Q: What does DFT (r2SCAN) give for V2Ni4Ge5 (No. 72) (+2% [100] uniaxial strain, lateral dimensions fixed)?
A: The ⟨d_NN⟩ is 2.405 Å, the shortest Ge–neighbor distance in the first coordination shell is 2.340 Å and the distance from germanium to the furthest atom in its first coordination sphere is 2.662 Å.

Task: estimate the DFT-PBEsol result for SnCoAg2S4 (No. 82) ((001)-plane biaxial strain: -1%).
Answer: largest atomic spin magnetic moment 1.891 Bohr magnetons, E_strain 0.768 meV atom⁻¹ and mean in-plane stress σ_∥ (positive = tensile) -0.579 GPa

Task: estimate the hybrid DFT (HSE06) result for Y4CaSrO8 (No. 38) ((001)-plane biaxial strain: -1.2%).
Answer: computed energy gap 4.59 eV

Task: estimate the PET-OMat-S (machine-learned potential) result for Zn2CaO3 (No. 59).
Answer: Hill-averaged shear modulus G_H 51.42 GPa, Hill Young's modulus E_H 133.3 GPa, maximum zone-centre phonon frequency ω_max of the modelled cell 589.4 cm^-1, Poisson's ratio ν_H in the Hill approximation 0.296, polycrystalline longitudinal sound velocity 5.909 km/s and transverse acoustic velocity v_T in polycrystalline form 3.182 km/s